First-principles data

PBE0-D4//rev-vdW-DF2 gives solid In(hfac)(Me)2 (molecular crystal, space group I41/a, 8 formula units per primitive cell, an ordered model of a disordered crystal) (remark: the same calculation in rev-vdW-DF2 missed its lab check on differences between like compounds; melting and decomposition are ignored; this method overstates metal-organics' vapor pressures, on average over tenfold; the volume may be wrong, to judge by measurements; a free molecule has an imaginary mode) a log10 of the vapor pressure in Pa (-50 °C) of 1.0, a log10 of the vapor pressure in Pa (0 °C) of 4.1, a log10 of the vapor pressure in Pa (25 °C) of 5.3, a log10 of the vapor pressure in Pa (50 °C) of 6.3 and a sublimation temperature at a vapor pressure of 1 Torr of 239 K. HSE06 (relaxed in HSE06) predicts that fluorine substituting for oxygen in amorphous indium gallium zinc oxide (In:Ga:Zn = 5:1:6) (at an O site originally bonded to Zn at 1.97 Å, In at 2.05 Å, In at 2.12 Å, Zn at 2.33 Å) (remark: a learned potential made the glass; not checked against measurements; one site in one model) has a reaction energy of filling the O vacancy (negative if favourable) (from ½F2, charge 0 when empty and +1 when filled, Fermi level at the conduction band minimum) of -4.13 eV and a reaction energy of filling the O vacancy (negative if favourable) (from ½F2, charge +2 when empty and +1 when filled, Fermi level at the conduction band minimum) of -3.96 eV. rev-vdW-DF2 gives splitting of CH3CCHCCH* into CH3CCHC* + CH* on the mixed nickel/silicon-terminated NiSi(111) surface a C-C distance in the transition state (breaking bond) of 2.50 Å, a magnitude of the transition state's imaginary frequency (rigid slab) of 190 cm-1, a net Bader charge on the adsorbate in the transition state of -3.01 e and a zero-point correction to the forward barrier of -0.08 eV. ωB97M-V/SMD//B3LYP-D4 gives aqueous-phase B–O bond scission by H2O, assisted by H3PO4, in the B(OH)F–OSi(OH)3 cluster model of borosilicate glass (3 further explicit waters, etchant at 1 mol/L, an alternative to the lowest path found, associative path) (remark: this method missed its lab check) a Gibbs energy barrier at 25 °C (largest rise from the reactants or any minimum reached first) of 58.7 kJ/mol.